{"formula": "SrCaBi3", "sg": "C2/c", "xc": "rev-vdW-DF2", "remark": "doubtful: it includes the strain energy of another functional's geometry", "ΔH_mix relative to Ca₂Bi₃ (Immm) and Sr₂Bi₃ (Immm) [meV atom⁻¹]": 9.334}